Simulation summary

solid Ru(C20H28) (C20H28 has SMILES CC(C)(C)C([c-]1cccc1)C([c-]1cccc1)C(C)(C)C), molecular crystal, space group Pbca, 8 formula units per primitive cell | rev-vdW-DF2 (remark: this method missed its lab check on differences between like compounds; this functional's sublimation energies depend on the pseudopotentials) | sublimation energy at 0 K without ZPE: 128.1 kJ/mol | approximate solid-to-gas enthalpy change at 298 K (static energy change − 2RT): 123.2 kJ/mol | energy required to separate the crystal into isolated molecules frozen at their crystal geometry: 130.0 kJ/mol | molecular relaxation energy (gas-phase minimum minus isolated molecule at its crystal geometry): -1.9 kJ/mol
solid Au(PCl3)Cl, molecular crystal, space group P21/c, 4 formula units per primitive cell | r2SCAN-D4//rev-vdW-DF2 (remark: the same calculation in rev-vdW-DF2 missed its lab check on differences between like compounds) | sublimation energy at 0 K without ZPE: 97.3 kJ/mol | enthalpy of sublimation at 298 K: 92.4 kJ/mol | D4 dispersion correction to the static sublimation energy: 44.1 kJ/mol
solid Er(C11H24N3)(C5H5)2 (C11H24N3 has SMILES CC(C)[N-]C(=NC(C)(C)C)NC(C)C), molecular crystal, space group Pbca, 8 formula units per primitive cell | r2SCAN-D4//rev-vdW-DF2 (remark: the same calculation in rev-vdW-DF2 missed its lab check on differences between like compounds) | sublimation energy at 0 K without ZPE: 120.1 kJ/mol | approximate solid-to-gas enthalpy change at 298 K (static energy change − 2RT): 115.1 kJ/mol | D4 dispersion correction to the static sublimation energy: 79.1 kJ/mol
solid Cr(C5H5)(allyl)(CO)2, molecular crystal, space group P21/c, 8 formula units per primitive cell, an ordered model of a disordered crystal | r2SCAN-D4//rev-vdW-DF2 (remark: the same calculation in rev-vdW-DF2 missed its lab check on differences between like compounds) | sublimation energy at 0 K without ZPE: 86.4 kJ/mol | enthalpy of sublimation at 298 K: 80.5 kJ/mol | D4 dispersion correction to the static sublimation energy: 49.0 kJ/mol
sublimation 1/2 In2(C7H16NO2)2(Me)4(s) → InC9H22NO2(g) (C7H16NO2 has SMILES COCCNCC(C)(C)[O-]), molecular solid, space group: P-1, formula units per primitive cell: 2, packing: hypothetical, from the Al analog | rev-vdW-DF2 (remark: this method missed its lab check on differences between like compounds; this functional's sublimation energies depend on the pseudopotentials) | sublimation energy at 0 K without ZPE: 138.5 kJ/mol | approximate solid-to-gas enthalpy change at 298 K (static energy change − 2RT): 133.6 kJ/mol
solid Os(C10H22N2)O2 (C10H22N2 has SMILES CC(C)(C)[N-]CC[N-]C(C)(C)C), molecular crystal, space group Pbcn, 4 formula units per primitive cell | PBE0-D4//rev-vdW-DF2 (remark: the same calculation in rev-vdW-DF2 missed its lab check on differences between like compounds) | sublimation energy at 0 K without ZPE: 105.7 kJ/mol | enthalpy of sublimation at 298 K: 100.9 kJ/mol | D4 dispersion correction to the static sublimation energy: 104.6 kJ/mol
solid SbBr3, molecular crystal, space group Pnma, 4 formula units per primitive cell | PBE0-D4//rev-vdW-DF2 (remark: the same calculation in rev-vdW-DF2 missed its lab check on differences between like compounds) | sublimation energy at 0 K without ZPE: 88.9 kJ/mol | enthalpy of sublimation at 298 K: 84.1 kJ/mol | D4 dispersion correction to the static sublimation energy: 87.7 kJ/mol
solid Mg(C13H19N2)2 (C13H19N2 has SMILES CC(C)N=c1cccccc1[N-]C(C)C), molecular crystal, space group P21/c, Z = 4 in the primitive cell | r2SCAN+rVV10//rev-vdW-DF2 (remark: the same calculation in rev-vdW-DF2 missed its lab check on differences between like compounds) | sublimation energy at 0 K without ZPE: 174.0 kJ/mol | approximate solid-to-gas enthalpy change at 298 K (static energy change − 2RT): 169.0 kJ/mol
sublimation 1/4 Tl4(OtBu)4(s) → TlC4H9O(g), molecular crystal, space group P-43n, Z = 8 in the primitive cell | rev-vdW-DF2 (remark: this method missed its lab check on differences between like compounds; this functional's sublimation energies depend on the pseudopotentials) | sublimation energy at 0 K without ZPE: 134.8 kJ/mol | approximate solid-to-gas enthalpy change at 298 K (static energy change − 2RT): 129.9 kJ/mol
solid Li4Rb4(OtBu)8, crystal type: molecular, space group: P21, formula units per primitive cell: 2 | r2SCAN-D4//rev-vdW-DF2 (remark: the same calculation in rev-vdW-DF2 missed its lab check on differences between like compounds) | sublimation energy at 0 K without ZPE: 145.1 kJ/mol | approximate solid-to-gas enthalpy change at 298 K (static energy change − 2RT): 140.2 kJ/mol | D4 dispersion correction to the static sublimation energy: 109.0 kJ/mol
solid Cr(C8H11)2 (C8H11 has SMILES CC1(C)C=C[CH-]C=C1), crystal type: molecular, space group: P212121, formula units per primitive cell: 4 | PBE0-D4//rev-vdW-DF2 (remark: the same calculation in rev-vdW-DF2 missed its lab check on differences between like compounds) | sublimation energy at 0 K without ZPE: 80.7 kJ/mol | approximate solid-to-gas enthalpy change at 298 K (static energy change − 2RT): 75.7 kJ/mol | D4 dispersion correction to the static sublimation energy: 93.9 kJ/mol
sublimation Ga2(C5H4N)2(Me)4(s) → Ga2(C5H4N)2(Me)4(g) (C5H4N has SMILES [c-]1ccccn1), crystalline molecular solid, C2/c, 4 formula units per primitive unit cell, crystallographic disorder removed in the model | PBE0-D4//rev-vdW-DF2 (remark: the same calculation in rev-vdW-DF2 missed its lab check on differences between like compounds) | sublimation energy at 0 K without ZPE: 124.6 kJ/mol | enthalpy of sublimation at 298 K: 120.3 kJ/mol | D4 dispersion correction to the static sublimation energy: 130.8 kJ/mol
the sublimation Zn2(C9H18NO)2(Et)2(s) → Zn2(C9H18NO)2(Et)2(g) (C9H18NO has SMILES CC1(C)CCCC(C)(C)N1[O-]), molecular crystal, space group P-1, 1 formula unit per primitive cell, an ordered model of a disordered crystal | PBE0-D4//rev-vdW-DF2 (remark: the same calculation in rev-vdW-DF2 missed its lab check on differences between like compounds) | sublimation energy at 0 K without ZPE: 120.5 kJ/mol | enthalpy of sublimation at 298 K: 117.3 kJ/mol | D4 dispersion correction to the static sublimation energy: 144.7 kJ/mol
sublimation 1/2 Ga2(C5H9O2)2(C4H9)4(s) → GaC13H27O2(g) (C5H9O2 has SMILES [O-]CC1CCCO1, C4H9 has SMILES [CH2-]C(C)C), hypothetical molecular solid isotypic with the aluminum analogue, P-1, Z(primitive) = 1 | r2SCAN-D4//rev-vdW-DF2 (remark: the same calculation in rev-vdW-DF2 missed its lab check on differences between like compounds) | sublimation energy at 0 K without ZPE: 147.3 kJ/mol | enthalpy of sublimation at 298 K: 142.9 kJ/mol
Lu(iPr-guan)3 molecular solid, molecular solid, space group: P-1, formula units per primitive cell: 2, packing: hypothetical, from the Er analog | PBE0-D4//rev-vdW-DF2 (remark: the same calculation in rev-vdW-DF2 missed its lab check on differences between like compounds) | sublimation energy at 0 K without ZPE: 118.5 kJ/mol | enthalpy of sublimation at 298 K: 115.0 kJ/mol | D4 dispersion correction to the static sublimation energy: 152.3 kJ/mol
the sublimation Au3(C5HF6N2)3(s) → Au3(C5HF6N2)3(g) (C5HF6N2 has SMILES FC(F)(F)c1cc(C(F)(F)F)[n-]n1), molecular crystal, space group P-1, 2 formula units per primitive cell | r2SCAN+rVV10//rev-vdW-DF2 (remark: the same calculation in rev-vdW-DF2 missed its lab check on differences between like compounds) | sublimation energy at 0 K without ZPE: 204.7 kJ/mol | approximate solid-to-gas enthalpy change at 298 K (static energy change − 2RT): 199.7 kJ/mol